First-principles data

Crystal, Symmetry, Case, Theory, Remark, Surface energy per unit area [J/m^2]
Al2PAs(11-20) slab, R3m, 5.9 Å film, rev-vdW-DF2, doubtful: it includes the strain energy of another functional's geometry, 1.03
ZnHg2S2Se(11-20) slab, P3m1, 8.3 Å film, PBEsol+D3(BJ), doubtful: it includes the strain energy of another functional's geometry, 0.42
TiZrSi2(010) slab, Pmc21, 15.5 Å film, PET-MAD-S 1.6 (machine-learned potential), -, 2.37
TiSi (titanium monosilicide), Cmmm, "(100) face, 5.4 Å film", PET-OMAD-S (machine-learned potential), -, 1.74